Relaxed structures from a DFT study of interstitial C at the 1/2⟨111⟩ screw dislocation in Nb (Im-3m)

They can include metastable forms and reference structures, such as a clean host or a free molecule. Learned potentials proposed many of the starting structures, and made any amorphous part.

The defect in the dipole's cell (CNb405), relaxed in PBEsol with the first 204 atoms held:
406
Lattice="20.0833 -20.8592 1.4861 20.0833 20.8592 -1.4861 0 0 8.5031" pbc="T T T"
Nb 27.617 10.427 -0.593
Nb 15.645 8.146 -0.403
Nb 23.689 8.079 -0.38
Nb 23.69 12.772 -0.394
Nb 19.699 5.807 -0.261
Nb 19.711 10.424 -0.332
Nb 15.62 3.591 -0.241
Nb 6.013 5.881 -0.106
Nb 15.473 -1.025 0.122
Nb 10.142 3.651 0.221
Nb 4.822 -1.022 0.353
Nb 26.31 12.783 0.428
Nb 14.277 5.873 0.534
Nb 11.457 -8.085 0.644
Nb 11.462 -3.385 0.558
Nb 18.362 8.129 0.621
Nb 22.372 10.425 0.586
Nb 22.359 15.099 0.624
Nb 8.775 1.329 0.714
Nb 4.669 3.598 0.686
Nb 18.316 3.533 0.764
Nb 7.535 -5.726 0.917
Nb 14.212 1.311 0.86
Nb 18.139 -1.093 1.017
Nb 8.76 5.883 1.038
Nb 18.024 -5.757 1.225
Nb 3.562 -3.392 1.203
Nb 7.447 -1.036 1.178
Nb 22.016 -12.722 1.275
Nb 18.009 -10.43 1.293
Nb 14.088 -3.372 1.294
Nb 12.903 8.155 1.34
Nb 14.072 -8.076 1.438
Nb 25.001 10.426 1.438
Nb 3.401 1.272 1.47
Nb 12.898 3.611 1.486
Nb 24.991 15.132 1.475
Nb 17.003 5.857 1.586
Nb 21.045 8.102 1.573
Nb 21.047 12.747 1.558
Nb 10.149 -10.432 1.682
Nb 10.148 -5.739 1.67
Nb 10.145 -1.034 1.655
Nb 16.892 1.268 1.823
Nb 7.389 3.617 1.793
Nb 6.207 -3.37 2.03
Nb 16.736 -3.391 2.119
Nb 12.847 -1.041 2.131
Nb 20.678 -15.047 2.173
Nb 20.67 -10.429 2.211
Nb 11.53 5.879 2.225
Nb 27.617 10.427 2.242
Nb 16.691 -12.777 2.273
Nb 24.733 -12.705 2.3
Nb 16.692 -8.084 2.259
Nb 2.158 -1.094 2.29
Nb 12.761 -5.727 2.421
Nb 6.077 1.315 2.434
Nb 15.645 8.146 2.431
Nb 23.69 12.772 2.44
Nb 12.764 -10.432 2.472
Nb 23.689 8.079 2.455
Nb 19.711 10.424 2.502
Nb 11.511 1.324 2.578
Nb 15.62 3.591 2.593
Nb 19.699 5.807 2.573
Nb 8.84 -8.084 2.707
Nb 6.013 5.881 2.729
Nb 8.831 -3.384 2.768
Nb 15.473 -1.025 2.956
Nb 19.336 -8.107 3.14
Nb 10.142 3.651 3.055
Nb 23.371 -14.994 3.162
Nb 19.334 -12.752 3.156
Nb 15.388 -5.726 3.211
Nb 4.822 -1.022 3.187
Nb 15.38 -10.431 3.275
Nb 26.31 12.783 3.262
Nb 27.473 -12.699 3.39
Nb 11.462 -3.385 3.392
Nb 14.277 5.873 3.369
Nb 22.372 10.425 3.42
Nb 11.457 -8.085 3.478
Nb 8.775 1.329 3.548
Nb 4.669 3.598 3.52
Nb 18.362 8.129 3.456
Nb 22.359 15.099 3.459
Nb 18.316 3.533 3.599
Nb 14.212 1.311 3.694
Nb 7.535 -5.726 3.752
Nb 18.139 -1.093 3.851
Nb 8.76 5.883 3.872
Nb 22.059 -17.322 4
Nb 3.562 -3.392 4.038
Nb 7.447 -1.036 4.012
Nb 22.016 -12.722 4.109
Nb 18.009 -10.43 4.128
Nb 18.024 -5.757 4.059
Nb 14.088 -3.372 4.128
Nb 12.903 8.155 4.175
Nb 14.072 -8.076 4.272
Nb 3.401 1.272 4.305
Nb 12.898 3.611 4.321
Nb 25.001 10.426 4.272
Nb 24.991 15.132 4.309
Nb 17.003 5.857 4.421
Nb 21.044 8.102 4.407
Nb 21.047 12.747 4.392
Nb 10.149 -10.432 4.517
Nb 10.148 -5.739 4.504
Nb 10.145 -1.034 4.489
Nb 7.389 3.617 4.627
Nb 16.892 1.268 4.657
Nb 6.207 -3.37 4.864
Nb 20.678 -15.047 5.007
Nb 20.67 -10.429 5.046
Nb 16.736 -3.391 4.953
Nb 12.847 -1.041 4.966
Nb 16.691 -12.777 5.107
Nb 24.733 -12.705 5.135
Nb 16.692 -8.084 5.093
Nb 2.158 -1.094 5.124
Nb 11.53 5.879 5.059
Nb 27.617 10.427 5.076
Nb 12.764 -10.432 5.306
Nb 12.761 -5.727 5.255
Nb 6.077 1.315 5.268
Nb 15.645 8.146 5.265
Nb 23.689 8.079 5.289
Nb 19.711 10.424 5.336
Nb 23.69 12.772 5.275
Nb 11.511 1.324 5.412
Nb 15.62 3.591 5.428
Nb 19.699 5.807 5.407
Nb 8.84 -8.084 5.541
Nb 8.831 -3.384 5.602
Nb 6.013 5.881 5.563
Nb 15.473 -1.025 5.79
Nb 10.142 3.651 5.89
Nb 23.371 -14.994 5.996
Nb 19.334 -12.752 5.99
Nb 19.336 -8.107 5.975
Nb 15.388 -5.726 6.045
Nb 4.822 -1.022 6.022
Nb 15.38 -10.431 6.11
Nb 26.31 12.783 6.096
Nb 27.473 -12.699 6.225
Nb 11.462 -3.385 6.226
Nb 14.277 5.873 6.203
Nb 11.457 -8.085 6.313
Nb 18.362 8.129 6.29
Nb 22.372 10.425 6.254
Nb 22.359 15.099 6.293
Nb 8.775 1.329 6.382
Nb 18.316 3.533 6.433
Nb 4.669 3.598 6.355
Nb 14.212 1.311 6.529
Nb 7.535 -5.726 6.586
Nb 18.139 -1.093 6.686
Nb 8.76 5.883 6.706
Nb 22.059 -17.322 6.834
Nb 7.447 -1.036 6.847
Nb 22.016 -12.722 6.943
Nb 18.024 -5.757 6.894
Nb 3.562 -3.392 6.872
Nb 18.009 -10.43 6.962
Nb 14.088 -3.372 6.962
Nb 12.903 8.155 7.009
Nb 14.072 -8.075 7.106
Nb 3.401 1.272 7.139
Nb 25.001 10.426 7.107
Nb 24.991 15.132 7.143
Nb 12.898 3.611 7.155
Nb 21.045 8.102 7.242
Nb 21.047 12.747 7.226
Nb 10.148 -5.739 7.339
Nb 10.145 -1.034 7.324
Nb 17.003 5.857 7.255
Nb 10.149 -10.432 7.351
Nb 16.892 1.268 7.491
Nb 7.389 3.617 7.461
Nb 6.207 -3.37 7.699
Nb 20.678 -15.047 7.841
Nb 16.736 -3.391 7.787
Nb 12.847 -1.041 7.8
Nb 16.691 -12.777 7.942
Nb 20.67 -10.429 7.88
Nb 16.692 -8.084 7.927
Nb 11.53 5.879 7.894
Nb 24.733 -12.705 7.969
Nb 2.158 -1.094 7.958
Nb 12.764 -10.432 8.14
Nb 12.761 -5.727 8.089
Nb 6.077 1.315 8.103
Nb 11.511 1.324 8.247
Nb 8.84 -8.084 8.375
Nb 8.831 -3.384 8.437
Nb 23.371 -14.994 8.831
Nb 19.334 -12.752 8.824
Nb 19.336 -8.107 8.809
Nb 15.38 -10.431 8.944
Nb 15.388 -5.726 8.88
Nb 27.473 -12.699 9.059
Nb 22.059 -17.322 9.669
Nb 20.994 17.397 -1.172
Nb 11.525 10.428 -0.65
Nb 15.649 12.692 -0.406
Nb 19.709 15.037 -0.286
Nb 19.563 1.18 -0.069
Nb 34.175 3.368 -0.137
Nb 19.582 19.676 -0.122
C 30.229 -1.577 0.221
Nb 30.235 0.869 0.218
Nb 30.235 5.721 0.207
Nb 10.146 8.158 0.206
Nb 27.418 -3.636 0.345
Nb 37.009 -1.27 0.43
Nb 26.314 8.071 0.44
Nb 14.275 10.421 0.458
Nb 26.294 3.372 0.565
Nb 22.359 5.758 0.648
Nb 18.368 12.71 0.612
Nb 32.977 1.066 0.729
Nb 36.83 3.4 0.692
Nb 18.332 17.304 0.727
Nb 22.221 1.101 0.847
Nb 31.623 -5.87 0.859
Nb 26.125 -1.302 0.96
Nb 32.839 5.713 0.96
Nb 22.049 -3.547 1.1
Nb 35.747 -3.616 1.229
Nb 28.925 8.076 1.234
Nb 18.021 -15.099 1.26
Nb 22.018 -8.141 1.252
Nb 26.096 -5.881 1.325
Nb 28.945 3.351 1.304
Nb 12.905 12.696 1.336
Nb 26.105 -10.43 1.424
Nb 31.904 -1.269 1.439
Nb 14.069 -12.788 1.451
Nb 25 5.728 1.494
Nb 17.01 10.418 1.514
Nb 35.601 1.05 1.559
Nb 17.021 14.971 1.575
Nb 30.232 -8.151 1.676
Nb 30.277 -3.629 1.661
Nb 24.884 1.038 1.723
Nb 20.983 3.461 1.697
Nb 20.99 17.396 1.663
Nb 20.804 -1.182 1.937
Nb 31.546 3.357 1.945
Nb 20.816 -19.679 2.011
Nb 34.385 -5.899 2.013
Nb 28.861 -1.295 1.955
Nb 31.54 8.074 2.005
Nb 20.676 -5.817 2.133
Nb 24.742 -3.609 2.083
Nb 11.528 10.426 2.184
Nb 24.738 -8.154 2.271
Nb 27.627 5.72 2.288
Nb 34.438 -1.301 2.385
Nb 38.241 1.106 2.439
Nb 15.649 12.691 2.427
Nb 28.856 -10.428 2.534
Nb 28.855 -5.886 2.489
Nb 27.539 1.031 2.541
Nb 19.707 15.036 2.549
Nb 23.642 3.4 2.575
Nb 34.18 3.379 2.708
Nb 19.579 19.675 2.715
Nb 19.566 1.18 2.766
Nb 23.477 -1.27 2.855
Nb 33.024 -3.644 2.992
Nb 19.393 -3.458 3.007
Nb 30.233 5.723 3.038
Nb 10.147 8.157 3.04
Nb 19.397 -17.396 3.061
Nb 23.369 -5.872 3.109
Nb 30.252 1.012 3.062
Nb 15.384 -15.133 3.244
Nb 23.372 -10.432 3.201
Nb 27.488 -3.607 3.164
Nb 37.007 -1.271 3.274
Nb 26.312 8.073 3.273
Nb 14.278 10.421 3.292
Nb 27.482 -8.156 3.363
Nb 26.299 3.373 3.394
Nb 18.367 12.71 3.448
Nb 36.833 3.408 3.53
Nb 22.359 5.76 3.479
Nb 32.95 1.032 3.574
Nb 18.325 17.309 3.565
Nb 31.621 -5.887 3.689
Nb 22.231 1.099 3.679
Nb 26.14 -1.306 3.765
Nb 32.844 5.723 3.8
Nb 22.062 -3.547 3.931
Nb 18.022 -15.096 4.095
Nb 22.018 -8.144 4.084
Nb 35.721 -3.627 4.073
Nb 28.927 3.375 4.143
Nb 28.926 8.077 4.068
Nb 26.103 -5.881 4.156
Nb 31.648 -1.308 4.171
Nb 12.906 12.697 4.175
Nb 14.069 -12.787 4.285
Nb 26.105 -10.43 4.259
Nb 24.999 5.727 4.327
Nb 17.011 10.418 4.348
Nb 35.579 1.041 4.4
Nb 17.019 14.98 4.405
Nb 30.235 -8.151 4.513
Nb 30.241 -3.679 4.518
Nb 24.888 1.047 4.547
Nb 20.983 3.462 4.528
Nb 20.991 17.398 4.496
Nb 20.813 -19.678 4.846
Nb 28.819 -1.294 4.763
Nb 20.804 -1.183 4.769
Nb 31.546 3.372 4.786
Nb 31.541 8.076 4.84
Nb 34.371 -5.889 4.851
Nb 24.752 -3.622 4.908
Nb 20.678 -5.819 4.967
Nb 11.527 10.428 5.018
Nb 24.737 -8.16 5.107
Nb 27.625 5.725 5.12
Nb 34.327 -1.314 5.193
Nb 28.856 -5.884 5.326
Nb 38.233 1.099 5.274
Nb 15.648 12.697 5.263
Nb 28.855 -10.429 5.369
Nb 27.518 1.041 5.367
Nb 23.631 3.408 5.406
Nb 19.709 15.037 5.382
Nb 34.17 3.368 5.537
Nb 19.58 19.677 5.548
Nb 19.566 1.18 5.598
Nb 23.463 -1.268 5.693
Nb 32.988 -3.613 5.827
Nb 19.394 -3.46 5.839
Nb 19.396 -17.394 5.898
Nb 23.367 -5.881 5.94
Nb 30.217 1.012 5.879
Nb 30.237 5.723 5.879
Nb 10.148 8.158 5.875
Nb 23.372 -10.432 6.035
Nb 27.455 -3.637 6
Nb 15.385 -15.133 6.08
Nb 36.992 -1.274 6.111
Nb 26.313 8.072 6.109
Nb 14.277 10.421 6.127
Nb 27.482 -8.157 6.202
Nb 26.289 3.383 6.223
Nb 22.358 5.76 6.315
Nb 18.367 12.712 6.28
Nb 32.93 1.023 6.402
Nb 36.822 3.398 6.36
Nb 18.338 17.31 6.397
Nb 31.623 -5.892 6.525
Nb 22.224 1.107 6.515
Nb 26.028 -1.292 6.573
Nb 32.841 5.717 6.632
Nb 22.054 -3.553 6.77
Nb 18.021 -15.097 6.932
Nb 22.016 -8.143 6.92
Nb 35.731 -3.614 6.898
Nb 28.927 8.076 6.904
Nb 26.089 -5.891 6.994
Nb 31.6 -1.306 6.983
Nb 28.927 3.361 6.983
Nb 12.906 12.7 7.009
Nb 14.069 -12.787 7.121
Nb 26.107 -10.43 7.093
Nb 35.581 1.032 7.225
Nb 24.999 5.726 7.163
Nb 17.01 10.42 7.182
Nb 17.021 14.984 7.243
Nb 30.238 -8.151 7.35
Nb 30.21 -3.631 7.376
Nb 24.865 1.057 7.388
Nb 20.982 3.461 7.365
Nb 28.56 -1.252 7.494
Nb 20.802 -1.182 7.606
Nb 31.529 3.348 7.625
Nb 20.813 -19.679 7.679
Nb 34.378 -5.889 7.682
Nb 31.542 8.074 7.675
Nb 20.676 -5.818 7.801
Nb 24.726 -3.611 7.753
Nb 24.737 -8.158 7.94
Nb 34.345 -1.309 7.997
Nb 27.63 5.716 7.959
Nb 38.244 1.101 8.106
Nb 28.857 -10.428 8.202
Nb 28.853 -5.867 8.156
Nb 27.491 1.074 8.214
Nb 23.634 3.403 8.245
Nb 23.46 -1.266 8.536
Nb 33.061 -3.643 8.645
Nb 19.396 -17.396 8.73
Nb 19.389 -3.46 8.674
Nb 23.367 -5.869 8.775
Nb 15.383 -15.132 8.912
Nb 23.373 -10.43 8.87
Nb 27.481 -8.153 9.032

The defect in the dipole's cell (CNb405), relaxed in PBEsol with the first 213 atoms held:
406
Lattice="20.0833 -20.8592 1.4861 20.0833 20.8592 -1.4861 0 0 8.5031" pbc="T T T"
Nb 20.99 17.399 -1.175
Nb 11.526 10.426 -0.655
Nb 15.645 8.146 -0.403
Nb 15.648 12.7 -0.422
Nb 23.69 12.772 -0.394
Nb 19.711 10.424 -0.332
Nb 19.703 15.042 -0.294
Nb 6.013 5.881 -0.106
Nb 19.572 19.676 -0.13
Nb 10.142 3.651 0.221
Nb 10.147 8.156 0.206
Nb 4.822 -1.022 0.353
Nb 26.31 12.783 0.428
Nb 14.277 5.873 0.534
Nb 14.278 10.423 0.451
Nb 11.457 -8.085 0.644
Nb 11.462 -3.385 0.558
Nb 18.365 12.718 0.604
Nb 22.359 15.099 0.624
Nb 8.775 1.329 0.714
Nb 4.669 3.598 0.686
Nb 18.322 17.317 0.713
Nb 7.535 -5.726 0.917
Nb 14.212 1.311 0.86
Nb 8.76 5.883 1.038
Nb 3.562 -3.392 1.203
Nb 7.447 -1.036 1.178
Nb 18.022 -15.104 1.255
Nb 22.016 -12.722 1.275
Nb 18.009 -10.43 1.293
Nb 14.088 -3.372 1.294
Nb 12.903 8.155 1.34
Nb 12.908 12.694 1.323
Nb 26.103 -10.428 1.428
Nb 14.072 -8.076 1.438
Nb 3.401 1.272 1.47
Nb 12.898 3.611 1.486
Nb 17.011 10.423 1.508
Nb 24.991 15.132 1.475
Nb 21.047 12.747 1.558
Nb 17.01 14.989 1.551
Nb 10.148 -5.739 1.67
Nb 10.145 -1.034 1.655
Nb 20.99 17.399 1.659
Nb 7.389 3.617 1.793
Nb 20.809 -19.681 2.008
Nb 6.207 -3.37 2.03
Nb 12.847 -1.041 2.131
Nb 20.678 -15.047 2.173
Nb 20.67 -10.429 2.211
Nb 11.53 5.879 2.225
Nb 11.526 10.426 2.18
Nb 16.691 -12.777 2.273
Nb 24.733 -12.705 2.3
Nb 16.692 -8.084 2.259
Nb 2.158 -1.094 2.29
Nb 12.761 -5.727 2.421
Nb 38.224 1.089 2.424
Nb 6.077 1.315 2.434
Nb 15.645 8.146 2.431
Nb 15.648 12.7 2.413
Nb 23.69 12.772 2.44
Nb 12.764 -10.432 2.472
Nb 28.855 -10.43 2.534
Nb 19.711 10.424 2.502
Nb 19.703 15.042 2.541
Nb 11.511 1.324 2.578
Nb 8.84 -8.084 2.707
Nb 6.013 5.881 2.729
Nb 19.572 19.676 2.705
Nb 8.831 -3.384 2.768
Nb 10.147 8.156 3.04
Nb 19.392 -17.403 3.054
Nb 19.336 -8.107 3.14
Nb 10.142 3.651 3.055
Nb 23.371 -14.994 3.162
Nb 19.334 -12.752 3.156
Nb 23.37 -10.428 3.205
Nb 15.388 -5.726 3.211
Nb 4.822 -1.022 3.187
Nb 15.38 -10.431 3.275
Nb 14.278 10.423 3.285
Nb 26.31 12.783 3.262
Nb 27.473 -12.699 3.39
Nb 11.462 -3.385 3.392
Nb 14.277 5.873 3.369
Nb 18.365 12.718 3.439
Nb 11.457 -8.085 3.478
Nb 8.775 1.329 3.548
Nb 4.669 3.598 3.52
Nb 22.359 15.099 3.459
Nb 18.322 17.317 3.547
Nb 14.212 1.311 3.694
Nb 7.535 -5.726 3.752
Nb 8.76 5.883 3.872
Nb 22.059 -17.322 4
Nb 3.562 -3.392 4.038
Nb 7.447 -1.036 4.012
Nb 18.022 -15.104 4.089
Nb 22.016 -12.722 4.109
Nb 18.009 -10.43 4.128
Nb 14.088 -3.372 4.128
Nb 12.903 8.155 4.175
Nb 12.908 12.694 4.157
Nb 26.103 -10.428 4.262
Nb 14.072 -8.076 4.272
Nb 3.401 1.272 4.305
Nb 12.898 3.611 4.321
Nb 17.011 10.423 4.342
Nb 24.991 15.132 4.309
Nb 21.047 12.747 4.392
Nb 17.01 14.989 4.386
Nb 10.148 -5.739 4.504
Nb 10.145 -1.034 4.489
Nb 20.99 17.399 4.494
Nb 7.389 3.617 4.627
Nb 20.809 -19.681 4.843
Nb 6.207 -3.37 4.864
Nb 20.678 -15.047 5.007
Nb 20.67 -10.429 5.046
Nb 12.847 -1.041 4.966
Nb 11.526 10.426 5.014
Nb 16.691 -12.777 5.107
Nb 24.733 -12.705 5.135
Nb 16.692 -8.084 5.093
Nb 2.158 -1.094 5.124
Nb 11.53 5.879 5.059
Nb 15.648 12.7 5.247
Nb 12.764 -10.432 5.306
Nb 12.761 -5.727 5.255
Nb 38.224 1.089 5.258
Nb 6.077 1.315 5.268
Nb 15.645 8.146 5.265
Nb 19.711 10.424 5.336
Nb 23.69 12.772 5.275
Nb 28.855 -10.43 5.368
Nb 11.511 1.324 5.412
Nb 19.703 15.042 5.375
Nb 8.84 -8.084 5.541
Nb 19.572 19.676 5.539
Nb 8.831 -3.384 5.602
Nb 6.013 5.881 5.563
Nb 19.392 -17.404 5.888
Nb 10.142 3.651 5.89
Nb 10.147 8.156 5.874
Nb 23.371 -14.994 5.996
Nb 19.334 -12.752 5.99
Nb 23.37 -10.427 6.039
Nb 19.336 -8.107 5.975
Nb 15.388 -5.726 6.045
Nb 4.822 -1.022 6.022
Nb 15.38 -10.431 6.11
Nb 14.278 10.423 6.12
Nb 26.31 12.783 6.096
Nb 27.473 -12.699 6.225
Nb 11.462 -3.385 6.226
Nb 14.277 5.873 6.203
Nb 11.457 -8.085 6.313
Nb 18.365 12.718 6.273
Nb 22.359 15.099 6.293
Nb 8.775 1.329 6.382
Nb 4.669 3.598 6.355
Nb 18.322 17.317 6.382
Nb 14.212 1.311 6.529
Nb 7.535 -5.726 6.586
Nb 8.76 5.883 6.706
Nb 22.059 -17.322 6.834
Nb 7.447 -1.036 6.847
Nb 18.022 -15.104 6.923
Nb 22.016 -12.722 6.943
Nb 3.562 -3.392 6.872
Nb 18.009 -10.43 6.962
Nb 14.088 -3.372 6.962
Nb 12.903 8.155 7.009
Nb 12.908 12.694 6.991
Nb 26.103 -10.428 7.097
Nb 14.072 -8.075 7.106
Nb 3.401 1.272 7.139
Nb 24.991 15.132 7.143
Nb 12.898 3.611 7.155
Nb 17.011 10.423 7.177
Nb 21.047 12.747 7.226
Nb 17.01 14.989 7.22
Nb 10.148 -5.739 7.339
Nb 10.145 -1.034 7.324
Nb 7.389 3.617 7.461
Nb 20.809 -19.681 7.677
Nb 6.207 -3.37 7.699
Nb 20.678 -15.047 7.841
Nb 12.847 -1.041 7.8
Nb 16.691 -12.777 7.942
Nb 20.67 -10.429 7.88
Nb 16.692 -8.084 7.927
Nb 11.53 5.879 7.894
Nb 24.733 -12.705 7.969
Nb 2.158 -1.094 7.958
Nb 12.764 -10.432 8.14
Nb 12.761 -5.727 8.089
Nb 38.224 1.089 8.092
Nb 6.077 1.315 8.103
Nb 28.855 -10.43 8.202
Nb 11.511 1.324 8.247
Nb 8.84 -8.084 8.375
Nb 8.831 -3.384 8.437
Nb 19.392 -17.403 8.723
Nb 23.371 -14.994 8.831
Nb 19.334 -12.752 8.824
Nb 19.336 -8.107 8.809
Nb 15.38 -10.431 8.944
Nb 23.37 -10.427 8.874
Nb 15.388 -5.726 8.88
Nb 27.473 -12.699 9.059
Nb 22.059 -17.322 9.669
Nb 27.619 10.434 -0.615
Nb 23.689 8.099 -0.413
Nb 19.682 5.822 -0.281
Nb 34.196 3.359 -0.223
Nb 15.611 3.593 -0.241
Nb 19.518 1.178 -0.067
Nb 15.466 -1.03 0.124
Nb 30.216 5.728 0.104
Nb 36.982 -1.269 0.404
Nb 26.307 8.087 0.395
Nb 26.27 3.404 0.469
Nb 27.484 -8.149 0.581
Nb 27.508 -3.633 0.605
Nb 32.93 0.99 0.605
Nb 22.345 5.777 0.62
Nb 18.36 8.137 0.613
Nb 22.371 10.433 0.576
Nb 36.828 3.388 0.651
Nb 18.288 3.544 0.759
Nb 31.629 -5.895 0.926
Nb 22.165 1.099 0.858
Nb 32.854 5.715 0.894
Nb 18.117 -1.111 1.019
Nb 22.065 -3.538 1.133
Nb 26.161 -1.261 1.066
Nb 28.94 3.39 1.062
Nb 18.024 -5.765 1.226
Nb 35.719 -3.608 1.214
Nb 28.92 8.084 1.176
Nb 22.028 -8.128 1.267
Nb 31.634 -1.354 1.291
Nb 14.067 -12.792 1.429
Nb 26.116 -5.855 1.427
Nb 24.993 5.744 1.446
Nb 25.003 10.436 1.422
Nb 35.573 1.021 1.49
Nb 16.995 5.864 1.582
Nb 21.045 8.112 1.557
Nb 10.149 -10.439 1.664
Nb 30.239 -8.166 1.713
Nb 24.843 1.079 1.734
Nb 20.948 3.474 1.687
Nb 16.877 1.264 1.828
Nb 31.56 3.373 1.798
Nb 30.269 -3.637 1.868
Nb 34.374 -5.899 2.009
Nb 20.782 -1.207 1.951
Nb 31.534 8.067 1.968
Nb 16.731 -3.401 2.119
Nb 27.624 1.034 2.075
Nb 20.69 -5.817 2.153
Nb 24.765 -3.57 2.203
Nb 27.605 5.739 2.183
Nb 27.62 10.434 2.22
Nb 24.743 -8.141 2.31
Nb 34.316 -1.336 2.277
Nb 23.691 8.094 2.42
Nb 28.876 -5.887 2.603
Nb 30.321 1.034 2.646
Nb 23.619 3.406 2.552
Nb 34.197 3.357 2.608
Nb 15.611 3.593 2.595
Nb 19.688 5.819 2.553
Nb 19.536 1.174 2.762
Nb 28.929 -1.374 2.897
Nb 23.458 -1.241 2.886
Nb 30.221 5.729 2.939
Nb 33.01 -3.635 3.008
Nb 19.386 -3.476 3.008
Nb 15.466 -1.03 2.959
Nb 15.394 -15.138 3.207
Nb 23.388 -5.846 3.159
Nb 36.984 -1.27 3.238
Nb 26.307 8.084 3.236
Nb 26.288 3.381 3.284
Nb 27.484 -8.153 3.416
Nb 27.505 -3.643 3.441
Nb 32.932 0.989 3.43
Nb 18.362 8.135 3.445
Nb 22.373 10.431 3.41
Nb 36.827 3.389 3.486
Nb 22.359 5.767 3.456
Nb 18.295 3.543 3.592
Nb 22.158 1.096 3.669
Nb 32.853 5.714 3.727
Nb 31.632 -5.899 3.76
Nb 26.169 -1.294 3.881
Nb 18.122 -1.11 3.854
Nb 28.96 3.399 3.881
Nb 35.719 -3.608 4.049
Nb 22.07 -3.541 3.966
Nb 28.919 8.079 4.01
Nb 22.028 -8.128 4.103
Nb 18.023 -5.765 4.061
Nb 31.638 -1.352 4.121
Nb 14.068 -12.79 4.264
Nb 26.113 -5.855 4.262
Nb 35.568 1.022 4.325
Nb 25 5.722 4.285
Nb 25.003 10.435 4.255
Nb 16.997 5.864 4.416
Nb 21.045 8.113 4.389
Nb 10.15 -10.437 4.499
Nb 30.239 -8.167 4.548
Nb 20.953 3.475 4.514
Nb 24.851 1.049 4.557
Nb 31.566 3.373 4.626
Nb 30.277 -3.649 4.705
Nb 16.877 1.264 4.658
Nb 34.374 -5.901 4.843
Nb 20.783 -1.207 4.779
Nb 27.806 0.975 4.782
Nb 31.534 8.068 4.804
Nb 20.689 -5.819 4.989
Nb 24.769 -3.558 5.042
Nb 16.732 -3.402 4.954
Nb 27.603 5.726 5.018
Nb 24.744 -8.139 5.147
Nb 34.314 -1.339 5.109
Nb 27.62 10.433 5.055
Nb 23.691 8.094 5.255
Nb 28.875 -5.881 5.437
Nb 23.596 3.414 5.37
Nb 34.196 3.359 5.444
Nb 15.613 3.593 5.428
Nb 19.685 5.826 5.387
Nb 30.384 1.029 5.503
Nb 19.53 1.176 5.598
Nb 28.928 -1.395 5.746
Nb 23.435 -1.252 5.708
Nb 33.012 -3.64 5.844
Nb 19.386 -3.477 5.843
Nb 15.467 -1.03 5.791
Nb 30.217 5.721 5.775
Nb 15.393 -15.139 6.042
Nb 23.389 -5.838 5.995
Nb 36.984 -1.27 6.073
Nb 26.269 3.283 6.122
Nb 26.303 8.087 6.066
C 26.246 1.046 6.183
Nb 22.37 10.436 6.244
Nb 27.486 -8.149 6.251
Nb 27.498 -3.629 6.279
Nb 32.933 0.989 6.267
Nb 36.829 3.39 6.32
Nb 22.344 5.778 6.285
Nb 18.36 8.137 6.28
Nb 18.293 3.547 6.426
Nb 22.129 1.105 6.491
Nb 31.63 -5.899 6.596
Nb 32.853 5.714 6.562
Nb 26.144 -1.156 6.685
Nb 18.121 -1.112 6.689
Nb 28.956 3.39 6.735
Nb 22.066 -3.535 6.798
Nb 28.913 8.074 6.843
Nb 22.028 -8.127 6.938
Nb 18.023 -5.765 6.895
Nb 35.719 -3.609 6.882
Nb 31.635 -1.361 6.964
Nb 14.068 -12.791 7.098
Nb 26.115 -5.845 7.097
Nb 24.978 5.753 7.106
Nb 25.001 10.435 7.089
Nb 35.575 1.023 7.16
Nb 21.043 8.116 7.222
Nb 10.15 -10.438 7.334
Nb 20.939 3.477 7.349
Nb 16.995 5.865 7.25
Nb 30.24 -8.167 7.383
Nb 30.27 -3.635 7.539
Nb 24.641 1.109 7.534
Nb 16.879 1.264 7.492
Nb 31.566 3.373 7.463
Nb 20.776 -1.198 7.615
Nb 31.534 8.066 7.636
Nb 34.374 -5.901 7.678
Nb 20.688 -5.817 7.821
Nb 16.73 -3.402 7.788
Nb 27.657 1.082 7.792
Nb 27.589 5.72 7.843
Nb 24.77 -3.551 7.868
Nb 34.313 -1.34 7.945
Nb 24.743 -8.139 7.979
Nb 23.573 3.468 8.229
Nb 28.876 -5.878 8.271
Nb 30.37 1.041 8.337
Nb 23.436 -1.268 8.571
Nb 28.91 -1.339 8.581
Nb 33.01 -3.639 8.678
Nb 19.384 -3.473 8.675
Nb 23.39 -5.839 8.828
Nb 15.393 -15.139 8.876
